formula; case; functional; remark; transition level above valence band of amorphous Y2O3 (-1/-2) [eV]; transition level below conduction band of amorphous Y2O3 (-1/-2) [eV]; transition level above valence band of amorphous SiO2 (-1/-2) [eV]; transition level below conduction band of amorphous SiO2 (-1/-2) [eV]
an O vacancy near the interface of amorphous Y2O3 on amorphous SiO2; 2.7 Å into the amorphous Y2O3 from interface 1, at a site bonded to 4 Y; DFT-HSE06; "one site in one model; the glass itself may hold the carrier; not converged with the cell's size; this method missed its lab check"; 5.02; 0.13; 6.54; 0.93